First-principles data

Task: estimate the r2SCAN result for Y8Fe2As9 (space group C2/m).
Answer: formation energy -1.51 eV per atom

Task: estimate the PBE result for SmRu2Si2 (space group I4/mmm).
Answer: density 7.91 g/cm³, energy above competing phases -150 meV/atom and states at Fermi level 0.48 per eV per atom

Q: What does PBE give for LaBi₂O₄Cl (space group C2/c)?
A: The formation energy is -1.97 eV per atom.

Q: What does r2SCAN give for CrTiS₂ (space group P6₃/mmc)?
A: The net magnetic moment is 0.00 μB per atom.

Q: What does r2SCAN give for La₂Bi₂Ti₃O₁₂ (space group Imm2)?
A: The density is 7.03 g/cm³ and the cohesive energy is 6.18 eV/atom.

Q: What does r2SCAN give for Pb₃Ta₂Sb₂O₁₃ (space group Cm)?
A: The bulk modulus is 136 GPa.

Q: What does r2SCAN give for the (11-20) facet of LaMgGa (space group P-62m)?
A: The surface energy is 1.04 J/m².

Task: estimate the r2SCAN+U result for 4H-BaMnO₃.
Answer: density 6.26 g/cm³ and energy above competing phases 10 meV/atom
As measured, BaMnO3 (β, hexagonal, P63/mmc) has a density of 6.07 g/cm³ (pycnometry).

Q: What does r2SCAN give for TiFe₂Zn (space group Fm-3m)?
A: The formation energy is -0.03 eV per atom.

Q: What does r2SCAN give for Mg₅CdBi₄ (space group P-4m2)?
A: The net magnetic moment is 0.00 μB per atom.

Q: What does G0W0@HSE06 give for CsKH₂ (space group P6₃/mmc) (start: HSE06)?
A: The least direct gap by G0W0 from HSE06 is 5.29 eV and the excess of the least direct gap over the band gap by G0W0 from HSE06 is 0.00 eV.

Q: What does r2SCAN+rVV10 give for CsRb₂I₂Br (space group I4/mmm)?
A: The density is 3.67 g/cm³, the energy above competing phases is 24 meV/atom and the cohesive energy is 2.95 eV/atom.